{"formula": "Mg2VO3", "sg": "Immm", "xc": "r2SCAN+U", "distance to the next valence band of its spin [eV]": 0.01}
{"formula": "AgSiTeO6", "sg": "C2/c", "xc": "r2SCAN", "distance to the next valence band of its spin [eV]": 0.10}
{"formula": "NiP2TeO9", "sg": "Pnma", "xc": "r2SCAN+U", "distance to the next valence band of its spin [eV]": 0.00}
{"formula": "TlPuS2", "sg": "R-3m", "xc": "r2SCAN+rVV10", "distance to the next valence band of its spin [eV]": 0.50}
{"formula": "monoclinic Tl2NiSnO6", "sg": "C2", "xc": "r2SCAN+U", "distance to the next valence band of its spin [eV]": 0.23}
{"formula": "monoclinic Ga2CrCl8", "sg": "C2/m", "xc": "r2SCAN+U+rVV10", "distance to the next valence band of its spin [eV]": 0.89}
{"formula": "monoclinic MnNbO3F", "sg": "P2_1/m", "xc": "r2SCAN+U", "distance to the next valence band of its spin [eV]": 0.00}
{"formula": "monoclinic strontium chromite", "sg": "P2_1/m", "xc": "r2SCAN+U", "distance to the next valence band of its spin [eV]": 0.00}
{"formula": "monoclinic CsCrUO6", "sg": "P2_1/c", "xc": "r2SCAN+U", "distance to the next valence band of its spin [eV]": 0.22}
{"formula": "tetragonal RaCrF4", "sg": "I4/mcm", "xc": "r2SCAN+U", "distance to the next valence band of its spin [eV]": 0.06}
{"formula": "triclinic C16H20MnN6O8", "sg": "P-1", "xc": "r2SCAN+rVV10", "distance to the next valence band of its spin [eV]": 0.26, "distance to the valence top of the other spin [eV]": 1.07}
{"formula": "YMnPaO6", "sg": "P312", "xc": "r2SCAN+U", "distance to the next valence band of its spin [eV]": 0.44}
{"formula": "CdI2-type titanium(II) chloride", "xc": "r2SCAN+U+rVV10", "distance to the next valence band of its spin [eV]": 0.02}
{"formula": "monoclinic CaCoF5", "sg": "Cm", "xc": "r2SCAN+U", "distance to the next valence band of its spin [eV]": 0.06}
{"formula": "triclinic MnP2O7", "sg": "P-1", "xc": "r2SCAN+U", "distance to the next valence band of its spin [eV]": 0.03}
{"formula": "rhombohedral Cs2TlVF6", "sg": "R-3m", "xc": "r2SCAN+U", "distance to the next valence band of its spin [eV]": 0.00, "distance to the valence top of the other spin [eV]": 1.95}